Calculated properties

| Compound | Symmetry | Case | Method | Remark | Result |
|---|---|---|---|---|---|
| monoclinic Cu₂HgSnSe₃Te | Cm | - | r2SCAN | - | volume 26.0 Å³ per atom |
| monoclinic SnWS₄ | P2/m | - | r2SCAN+rVV10 | - | density of states within about 0.2 eV of the Fermi level 0.257 states/eV per atom |
| B11 TiCu | - | (100) in-plane biaxial strain of +1.2% | GAM | - | lowest optical phonon at the zone centre (negative if imaginary) 186.8 cm⁻¹ |
| Sr2Ga2Al2TeS7 | Cm | -2.4% uniaxial strain along [100] | PET-OMAD-S (machine-learned potential) | - | energy relative to the unstrained cell 2.200 meV/atom; uniaxial stress, positive in tension -1.236 GPa |
| Ba2IrBiO6 | P-1 | - | LDA | - | density of states within about 0.2 eV of the Fermi level 0.542 states/eV per atom; spin polarisation near the Fermi level -43.09 %; largest spin moment on one atom 0.970 μB |
| WMoRh2 | P4/mmm | - | SCAN | - | volume 14.3 Å³ per atom |
| SrPtAl2 | R3m | - | r2SCAN | - | resistivity at 300 K 24.4 μΩ cm |
| RhNiCu2 | Fm-3m | on the lattice of RhNiZn2 | HSE12 | - | calculated band gap 0.00 eV |
| Au2SnSb | R-3m | - | LDA | - | volume 22.0 Å³ per atom |
| K2CaPbO4 | P2/m | - | HISS+SOC | - | mean electron mass 0.39 electron masses |
| hexagonal ScTi₇ | P6̄m2 | - | PET-OMAD-S (machine-learned potential) | - | energy of formation 0.04 eV per atom |
| tetragonal Ag₃AuAl₄ | P4/mmm | - | HSE06 | - | calculated band gap 0.00 eV |
| tetragonal Au₂CdI₄ | P4̄2m | fixed Ag₂CdI₄ cell | r2SCAN | without LO-TO splitting | top optical phonon 136 cm⁻¹ |
| tetragonal GePtO₄ | I4₁md | - | PBEsol | - | lowest optical phonon at the zone centre (negative if imaginary) -32.49 cm⁻¹ |
| rhombohedral PdPt₂As₂ | R3̄m | fixed PdPt₂Sb₂ cell | PET-OMat-S (machine-learned potential) | - | lowest optical phonon at the zone centre (negative if imaginary) -55.67 cm⁻¹ |
| LaCuAl | P-62m | - | LDA | - | density of states within about 0.2 eV of the Fermi level 0.646 states/eV per atom |